Simulation summary

formula	space group	case	theory	density of states within about 0.2 eV of the Fermi level [states/eV per atom]
(110)-oriented GaRh2Ta surface	P4/mmm, #123	film thickness 8.1 Å	PBEsol	0.740
(100)-oriented CrW5 surface	C2/m, #12	film thickness 9.3 Å	PBEsol	0.709